We ran rev-vdW-DF2 on the band of the bend of CH bonded to two C and Cu (mixed with the bend of CH bonded to two C and Ru; the 6th highest in wavenumber of 8 such; one mode per cell) at the reacting site after the step RuCp2 → Ru(C5H5)* + C5H5* on Cu(111) (clean) (0.9 nm² per periodic cell) (remark: such values missed their lab check in r2SCAN+rVV10; the product may have lower forms) and found that its harmonic wavenumber is 787 1/cm.
We ran DFT-PBEsol on (La, Sc) co-doped Ruddlesden-Popper Sr5Ti4O13 (1 La on Sr sites and 1 Sc on Ti sites per 2 formula units) (lowest-energy ordering found, stress-free, space group P1, RP reference cell with a ≤ b) (remark: the same calculation in PBEsol on the r2SCAN+rVV10 structure missed its lab check) and found that its a-axis high-frequency permittivity ε_∞ is 5.59, its ion-clamped dielectric constant along b is 5.60 and its ε_∞ (E ∥ c) is 5.45.
We ran DD-r2SCAN on a Si-for-Al substitution neighboring a C-for-O substitution in alpha-Al2O3 (R-3c, #167) (global-minimum configuration found for each charge state) (remark: not checked against measurements) and found that its P_min (q = -1, E_F at VBM), lowest principal value of the elastic dipole tensor P_ij (P > 0 for expansion) is 1.5 eV, its elastic dipole P_mid (intermediate eigenvalue, positive for outward expansion of the crystal), charge -1, E_F = VBM is 10.0 eV and its elastic dipole tensor, max. principal value (q = -1, E_F at VBM, > 0 for expansion) is 13.8 eV.
We ran DFT-r2SCAN on a P-for-Se substitution neighboring an O-for-Se substitution in 2H-WSe2 (2H polytype, at the measured lattice, charge 0, C1 symmetry, atom: the defect's P, with 3 W as neighbours) and found that its largest wavenumber from the one-atom partial Hessian (rest of the lattice frozen) is 345 1/cm, its ν̃_E (intermediate-stiffness axis, all other atoms fixed) is 335 1/cm and its lowest principal Einstein frequency of the atom with the rest of the lattice held fixed is 329 1/cm.
We ran r2SCAN on HSE06 geometries on an Ir-for-Si substitution in α-quartz SiO2 (charge -1, spin 1, about C2 symmetry, nucleus: O with 2 Si at 1.59 to 1.61 Å, 4.35 Å from the atom with the most spin, mean of 2 alike) and found that its oxygen-17 quadrupole coupling constant (QCC) is -5.03 MHz and its Voronoi spin population of the atom is 0.002 electrons.
When F⁻-induced Zr–O bond scission in the ZrO2 model cluster Zr(OH)3-OZr(OH)3 in water (pathway with the entering group first bound to the metal, at 1 M etchant with 2 more explicit waters) is calculated with ωB97M-V/SMD//B3LYP-D4 (remark: this method missed its lab check; the change with temperature is unreliable; the metal has fewer neighbors than in many solids, so may react far more easily than its film; the metal may hold too few waters; ωB97M-V's barriers on metals are below measured ones; forms with a further bridge, which can be much lower, were left out), the effective activation Gibbs energy at 80 °C (maximum rise above the lowest preceding minimum, reactants included) is 55.2 kJ/mol and the base-10 logarithm of the per-bond Eyring rate in s⁻¹ at 80 °C and an etchant concentration of 1 mol L⁻¹ is 4.7.
We ran harmonic transition-state theory on optB88-vdW//rev-vdW-DF2 on the reaction MoHCp(CO)3* → MoH(cyclo[CCHCHCHCH])(CO)3* + H* on Mo(110) precovered with 1.7 (Cp) per nm² (1.75 nm² cell) (remark: the same calculation in rev-vdW-DF2 missed its lab check on clean surfaces' barriers; an adsorbed state may be short-lived; it may split as it lands; the barrier may be too high, as the path starts above the reactants' lowest state; may be too fast, as any rise to the separated fragments isn't counted) and found that its log10(k_f/s⁻¹) at 200 °C is -4.6, its log10(k_f/s⁻¹) at 300 °C is -1.4 and its log10(k_f/s⁻¹) at 400 °C is 0.9.
When a surface Zn atom (bonded to 4 O, and to 2 O of the adsorbate; 1.2 Å below the adsorbate-free surface's top heavy atom) beside reacted acetylacetone (enol) (split into C5H7O2 (on Zn) and H (on O)) on hydroxylated wurtzite ZnO(10-10) slab with surface densities of 3.0 terminal OH, 3.0 bridging OH and 3.0 H2O per nm² (coverage = 0.75/nm2) is calculated with HSE06 ΔSCF on r2SCAN+rVV10 geometries (remark: other products may be lower), the Zn 2p3/2 binding energy shift relative to the substrate peak is 0.10 eV.
When a P vacancy with added H near the interface of pseudomorphic In0.5Ga0.5As on InP(001) (2.3 Å into the InP from interface 1) is calculated with TASK (remark: one site in one model; one charge is only metastable; the same calculation in HSE06 missed its lab check), the E(+1/0) − E_V, with E_V of In0.5Ga0.5As is -0.12 eV, the E(0/-1) − E_V, with E_V of In0.5Ga0.5As is 0.95 eV, the E(0/-2) − E_V, with E_V of In0.5Ga0.5As is 0.96 eV and the E(-1/-2) − E_V, with E_V of In0.5Ga0.5As is 0.98 eV.
We ran LAK on r2SCAN geometries on an O atom (bonded to 2 In and 2 Zn; 3.36 Å from the defect) at interstitial H (charge +1; as a hydroxyl; nearest metals Zn at 2.5 Å, Zn at 2.5 Å, Zn at 2.7 Å, Zn at 2.7 Å and In at 2.8 Å) in amorphous In-Zn mixed oxide with a molar In-to-Zn ratio of 1:2 (remark: such values missed their lab check; a learned potential made the glass) and found that its C_Q(¹⁷O) is 3.37 MHz.
When a vacancy on the Ga site near the interface of Al2O3 and As-terminated In0.5Ga0.5As (001) (d = 5.4 Å from interface 2 into In0.5Ga0.5As, bottom As-terminated (001) face of In0.5Ga0.5As facing Al2O3, 4-fold As coordination) is calculated with DFT-r2SCAN (remark: one site in one model; one charge is only metastable; the same calculation in HSE06 missed its lab check), the E(-2/-3) − E_V, with E_V of In0.5Ga0.5As is 0.46 eV.
When diffusion of the pair of substitutional C and a vacancy on N sites along the (10-12) twin boundary in WC-type TaN is calculated with DFT-PBEsol (remark: not checked against measurements), the migration barrier along [1-210] is 3.47 eV, the migration barrier along [10-1-1] is 4.20 eV, the lowest-direction migration energy relative to bulk is -0.61 eV and the migration barrier in the easiest direction minus the bulk's, plus the segregation energy is -2.18 eV.
We ran r2SCAN on r2SCAN+rVV10 geometries on a C atom (in C11H19O2Ti; bonded to 3 H and C; 4.4 Å above the adsorbate-free surface's top heavy atom; one of 3 alike) of the adsorbed product of the step O-Ti(C5Me5)(OMe)2* + H2O → O-Ti(C5Me5)(OH)(OMe)* + MeOH (earlier: Ti(C5Me5)(OMe)3 binds at O-H and loses OMe as MeOH) on OH-terminated anatase TiO2(001) (4.7 terminal OH nm⁻²) (coverage = 0.78/nm2) (remark: the real surface's full reconstruction is left out; the product may have lower forms) and found that its Q_Bader of C (ground state) is 0.11 e, its Q_Bader of C (final state, incl. core-hole charge) is -1.11 e, its Bader electrons gained by the adsorbate upon core-hole creation (overestimates the charge transfer) is 0.16 and its max–min spread in initial-state C 1s chemical shifts among like atoms is 0.16 eV.
We ran DFT-r2SCAN on a Si-for-Ga substitution neighboring a Mn-for-Ga substitution in alpha-GaN (charge 0, Cs symmetry, local vibrational mode: the 7th highest of 8, in a phonon gap) (remark: its lab check passed, but had no case like this) and found that its harmonic wavenumber is 399 1/cm and its harmonic vibrational frequency with silicon-30 substituted for the defect's silicon-28 atom is 393 1/cm.
When an ordered monolayer of the carboxylic acid C12H22O2 (R-COOH → RCOO* + ½ H2, R = undec-10-enyl) on unfunctionalized RuAl(110) (5.32 molecules/nm², 2 per cell) is calculated with optB88-vdW on rev-vdW-DF2 geometries (remark: not checked against measurements; r2SCAN+rVV10's magnetism here may be an artefact; noisy by about 0.05 eV), the work function of the bare surface is 4.92 eV.
We ran B2GP-PLYP-D3(BJ)//ωB97X-D3(BJ) on the gas-phase dissociative electron attachment e⁻ + VCl3(NHtBu) → VCl2(NHtBu) + Cl⁻ (remark: not checked against measurements; spin-contaminated) and found that its thermodynamic energy threshold E_thr at 0 K is -0.67 eV.
We ran DFT-r2SCAN on an H atom (of a hydroxyl; nearest O at 0.964 and 2.39 Å; its O has In at 2.16 Å (which has 6 O), In at 2.22 Å (5 O), Zn at 2.28 Å (5 O)) at interstitial H (charge +1; as a hydroxyl; nearest metals In at 2.7 Å, In at 2.8 Å, Zn at 2.8 Å, Zn at 2.8 Å and Ga at 3.1 Å) in amorphous In-Ga-Zn oxide (In:Ga:Zn = 2:1:3) (remark: such values missed their lab check, which had only other elements; a learned potential made the glass; includes a lasting rearrangement of the glass) and found that its ²H NMR quadrupolar coupling parameter C_Q is 0.308 MHz and its asymmetry η_Q of the quadrupole coupling tensor is 0.03.
We ran HISS on a substitutional Sb atom neighboring a substitutional P atom in Ge-I (net spin moment: 0 μB for charge +2, 1 μB for charge +1) (remark: one charge is never the lowest (negative U); the pair isn't bound at some charges; this method missed its lab check) and found that its (+/2+) CTL above the VBM is 0.65 eV and its (+/2+) CTL below the CBM is 0.41 eV.
When the gas-phase oxygen transfer IrCl(CO)2 + N2O → IrOCl(CO)2 + N2 is calculated with ωB97M-V//ωB97X-D3(BJ) (remark: this method missed its lab check on transition metals' reaction enthalpies; a ground state's spin is unsure; strong spin-orbit coupling is left out), the H(products) − H(reactants) at 298 K is -91.2 kJ/mol, the ΔG of reaction at 100 °C and 1 bar is -94.8 kJ/mol, the ΔG of reaction at 200 °C and 1 bar is -96.0 kJ/mol, the ΔG of reaction at 300 °C and 1 bar is -97.3 kJ/mol and the ΔG of reaction at 400 °C and 1 bar is -98.8 kJ/mol.
We ran PBEsol on HSE06 geometries on a Cu interstitial defect neighboring a Mg-for-Hf substitution in monoclinic HfO2 (charge 0, spin 1/2, about C1 symmetry, nucleus: Hf with 7 O at 2.00 to 2.28 Å, 3.77 Å from the atom with the most spin) and found that its Voronoi spin population of the atom is 0.004 electrons.
When neutral aqueous hydrolysis of GeH2(SiH3)–OH (a cluster mimicking SiGe) at the Ge–O bond (associative route in pure H₂O, 3 explicit waters in addition to the reactants) is calculated with DLPNO-CCSD(T)/CBS//B3LYP-D4 plus ωB97M-V/SMD solvation (remark: this method missed its lab check), the G_rel of the reactant complex (RC) at 25 °C, with the infinitely separated reactants set to zero is 18.0 kJ/mol, the G_rel of the intermediate (adduct, 25 °C, separated reactants as reference) is 118.9 kJ/mol and the Gibbs energy ΔG of the post-reactive complex relative to the reactants at infinite separation (25 °C) is 16.9 kJ/mol.
When the gas-phase abstraction Cu(P(CH3)3)Cp + CH3 → Cu(P(CH2)(CH3)2)Cp + CH4 is calculated with ωB97X-D3(BJ), the ΔS_r(T = 298 K, P = 1 bar) is 6.1 J/(mol K) and the zero-point energy difference (products minus reactants) is 2.8 kJ/mol.
We ran DFT-r2SCAN on a Ga atom (bonded to 4 O; 2.22 Å from the defect) at an O vacancy (charge +2; the missing O was bonded to 3 Ga; nearest metals Ga at 1.8 Å, Ga at 2.2 Å, Ga at 2.5 Å, Zn at 2.9 Å and Zn at 3.8 Å) in amorphous Ga-Zn mixed oxide with a molar Ga-to-Zn ratio of 1:1 (remark: such values missed their lab check; a learned potential made the glass; includes a lasting rearrangement of the glass) and found that its nuclear quadrupole coupling constant C_Q of ⁷¹Ga is 30.9 MHz and its asymmetry η_Q of the quadrupole coupling tensor is 0.39.
We ran ωB97M-V//ωB97X-D3(BJ) on the reaction of Hf(CH3O)2(NH2)2 with NH3 to form Hf(CH3O)(NH2)3 and CH3OH in the gas phase (remark: this method missed its lab check on activation energies; the saddle lies below the separated products) and found that its enthalpic barrier at 298 K from infinitely separated reactants along the singlet reaction path is 18.9 kJ/mol.
When an ordered monolayer of the thiol C12H26S (R-SH → RS* + ½ H2, R = dodecyl) on unmodified nickel (111) is calculated with rev-vdW-DF2 (remark: not checked against measurements; a small difference, which magnifies errors; at one density or more, not fully relaxed), the energy change per molecule added on taking the packing density from 4.81 to 5.50 per nm² (negative if energy is released) is -2.8 eV.
When a N-for-O substitution neighboring a Li-for-Ga substitution in beta-Ga2O3 (charge +1, spin 1, on the Ga site with 4 O at a mean 1.84 Å and the O site with 3 Ga at a mean 1.91 Å, about C1 symmetry, nucleus: Ga with 5 O at 1.92 to 2.04 Å and 1 N at 2.20 Å, 2.2 Å from the atom with the most spin) is calculated with PBEsol on HSE06 geometries, the Voronoi spin population of the atom is 0.041 electrons.
When an O atom (neighbours Ga at 1.81 Å (which has 4 O), Zn at 1.99 Å (4 O), In at 2.17 Å (5 O); 2.47 Å from the defect) at an O vacancy (charge +2; the missing O was bonded to 2 In, 1 Ga and 1 Zn; nearest metals Zn at 2.3 Å, In at 2.5 Å, In at 2.7 Å, Ga at 2.9 Å and In at 3.1 Å) in amorphous In-Ga-Zn oxide (In:Ga:Zn = 3:1:1) is calculated with DFT-r2SCAN (remark: not checked against measurements; a learned potential made the glass; without the cell's charged background, about 0.2 eV higher per unit of positive charge; with the core hole its sign may differ), the initial-state ΔBE(O 1s) vs. the O mean in the defect-free film is 0.26 eV and the change in the atom's initial-state O 1s binding energy on introducing the defect is 0.43 eV.
When the reaction Rh(EtCp)(cod)* → Rh(cyclo[C(CHCH3)CHCHCHCH])(cod)* + H* on Rh(211) precovered with 11.2 H per nm² (1.78 nm² cell, cod: 1,5-cyclooctadiene) is calculated with rev-vdW-DF2 (remark: this method missed its lab check on clean surfaces' barriers), the transition-state energy relative to the gas-phase reactant is -1.65 eV and the TS energy shift, covered minus clean surface, gas-referenced is 1.09 eV.
We ran r2SCAN+rVV10 on the band of the rock of CH3 bonded to N (mixed with the antisymmetric N-C stretch of CH3 bonded to N; the 3rd highest in wavenumber of 3 such; 2 modes per cell) at the reacting site after the step HfCp(NMe2)3 → Hf(C5H5)(NMe2)2* + NMe2* on unpassivated Si(100) reconstructed into asymmetric dimers with p(2×2) periodicity (1.2 nm² per periodic cell) (remark: not checked against measurements; the product may have lower forms) and found that its IR intensity per cell from the dynamic dipole normal to the surface is 2.9 km/mol.
When a surface Ti atom (bonded to 5 N, and to N of the adsorbate; level with the adsorbate-free surface's top heavy atom; one of 2 alike) beside the adsorbed product of the step Zr(NMe2)4 → Zr(NMe2)3* + NMe2* on clean (100)-oriented TiN surface (coverage = 0.86/nm2) is calculated with PBEsol ΔSCF on r2SCAN+rVV10 geometries (remark: its lab check passed, but had no case like this; the program warned about the relaxation's electronic state; the product may have lower forms), the Ti 2p3/2 binding energy shift relative to the substrate peak is -0.04 eV.
We ran DFT-r2SCAN on H_i in a-In-Sn-Zn-O (In:Sn:Zn = 3:1:2) (charge -1, hydroxyl O bonded to Zn at 2.02 Å and In at 2.19 and 2.63 Å, next O at 1.81 Å from H) (remark: a learned potential made the glass; this method's wavenumbers just missed their lab check) and found that its harmonic O-H stretching frequency is 3529 1/cm, its O–H distance is 0.973 Å and its Bader charge of the hydrogen atom is 0.58 e.
When O on the N site neighboring a B-for-Si substitution in sinoite (Si2N2O) (charge 0, C1 symmetry, local vibrational mode: the 2nd highest of 2, in a phonon gap) is calculated with PBEsol at r2SCAN's lattice (remark: its lab check passed, but had no case like this; may lie within the host's longitudinal optical band), the harmonic wavenumber is 802 1/cm.